According to PBEsol ΔSCF on HSE06 geometries, an Al atom (bonded to 1 H at 1.69 Å and 4 O at 1.82 to 1.92 Å; bonded to the added H; 0.3 Å into the amorphous Al2O3 from the interface) at an O vacancy with added 2 H (charge +2; 1.8 Å into the amorphous Al2O3 from the interface) in a stack of a-Al₂O₃/a-SiO₂ stack (remark: atoms' shifts narrowly missed their lab check; one small model of the interface; includes a wider rearrangement of the stack; the frozen core made Al's shifts 12% off in test molecules) has an Al 2p binding energy shift relative to the average inside the defect-free amorphous Al₂O₃ of 1.50 eV, an initial-state part of ΔEB(Al 2p) w.r.t. the mean EB of interior sites in amorphous Al₂O₃ with the defect absent of 1.64 eV and a final-state relaxation component of the aluminum 2p photoemission shift from the average line inside the amorphous Al₂O₃ before the defect is introduced of -0.14 eV. At the r2SCAN ΔSCF on HSE06 geometries level, an Al atom (bonded to 5 O at 1.82 to 2.02 Å; 2.9 Å from the defect's centre; 2.3 Å into the amorphous Al2O3 from the interface) at interstitial O (charge 0; 4.1 Å into the amorphous Al2O3 from the interface) in a stack of orthorhombic Hf₀.₅Zr₀.₅O₂(100) film on an amorphous Al₂O₃ substrate (remark: atoms' shifts narrowly missed their lab check; one small model of the interface; the alloy is an ordered stand-in; a lower structure may be missing; the frozen core made Al's shifts 12% off in test molecules) shows a defect-induced shift in the Al 2p binding energy of the same atom of -0.06 eV. According to HSE06 ΔSCF on r2SCAN geometries, substitutional aluminum on the zirconium site neighboring substitutional yttrium on the hafnium site (Al_Zr–Y_Hf) in hafnium zirconium oxide HfZrO₄ (Pc) (polar orthorhombic phase, Hf and Zr in alternate (001) planes, charge -2, atom: Al with 6 O at 1.86 to 2.09 Å, part of the defect) (remark: such values missed their lab check, which had only other elements) has an Al 2p XPS chemical shift vs. Al on the Hf site (q = -1) of -0.20 eV. According to r2SCAN ΔSCF on HSE06 geometries, an Al atom (bonded to 4 O at 1.72 to 1.95 Å; 3.6 Å from the defect's centre; 3.0 Å into the amorphous Al2O3 from the interface) at a Si dangling bond (backed by two Si and one O) (charge +1; 0.1 Å into the Si from the interface) in a stack of Al₂O₃/Si(001) interface (remark: atoms' shifts narrowly missed their lab check; one small model of the interface; the frozen core made Al's shifts 12% off in test molecules) has a defect-induced shift in the Al 2p binding energy of the same atom of 1.54 eV. According to r2SCAN ΔSCF on HSE06 geometries, an Al atom (bonded to 1 F at 1.67 Å and 3 N at 1.86 to 1.89 Å; bonded to the added F; 0.9 Å into the Al0.25Ga0.75N from the interface at the metal face (0001) of Al0.25Ga0.75N) at a Ga dangling bond (backed by three N) with added F (charge 0; at the interface at the metal face (0001) of Al0.25Ga0.75N) in a stack of SiO₂/Al₀.₂₅Ga₀.₇₅N (polar faces) (remark: atoms' shifts narrowly missed their lab check; one small model of the interface; the passivant doesn't stay bonded at the defect; the defect has rebonded away from its first site; the frozen core made Al's shifts 12% off in test molecules) has a defect-induced shift in the Al 2p binding energy of the same atom of -1.01 eV. According to PBEsol ΔSCF on r2SCAN geometries, Al on Zr's site next to Sr on Zr's site in monoclinic ZrO2 (P21/c) (charge -3, atom: Al with 6 O at 1.81 to 2.17 Å, part of the defect) (remark: such values missed their lab check, which had only other elements) has an Al 2p XPS chemical shift vs. Al on the Zr site (q = -1) of -0.61 eV. At the PBEsol ΔSCF on HSE06 geometries level, an Al atom (bonded to 1 O at 1.77 Å, 1 F at 1.79 Å and 2 N at 1.86 to 1.89 Å; bonded to the added F; 0.6 Å into the Al0.25Ga0.75N from the interface at the Ga face (0001) of Al0.25Ga0.75N) at an N vacancy with added F (charge 0; 0.6 Å into the Al0.25Ga0.75N from the interface at the Ga face (0001) of Al0.25Ga0.75N) in a stack of Al₀.₂₅Ga₀.₇₅N(0001)–Al₂O₃ interface structure (remark: atoms' shifts narrowly missed their lab check; one small model of the interface; the glass has partly ordered; the frozen core made Al's shifts 12% off in test molecules) shows an Al 2p core-level shift relative to the mean binding energy inside defect-free Al₀.₂₅Ga₀.₇₅N of 0.98 eV, a ΔE_init(Al 2p) relative to the mean binding energy inside defect-free Al₀.₂₅Ga₀.₇₅N of 0.69 eV and a ΔEB(Al 2p), final-state component, referred to the average line inside the Al₀.₂₅Ga₀.₇₅N in the defect-free structure of 0.29 eV. At the HSE06 ΔSCF on r2SCAN geometries level, substitutional hafnium on the aluminum site neighboring substitutional nitrogen on the oxygen site (Hf_Al–N_O) in α-Al₂O₃ (R3̄c) (charge 0, atom: Al with 1 N at 1.84 Å and 5 O at 1.87 to 2.01 Å, 1.8 Å from the defect) (remark: such values missed their lab check, which had only other elements) shows an EB(Al 2p) − EB(Al 2p, perfect crystal) of -0.62 eV.